Simulation summary

- LaInZnTe3 (P21/m): MACE-MPA-0 (machine-learned potential) G_VRH 11.65 GPa, Young's modulus (Voigt–Reuss–Hill average) 27.63 GPa, ν_VRH 0.186, longitudinal wave velocity of the polycrystalline aggregate 2.387 km s⁻¹, transverse acoustic velocity vT in polycrystalline form 1.482 km s⁻¹, Debye characteristic temperature from elastic data 146.5 K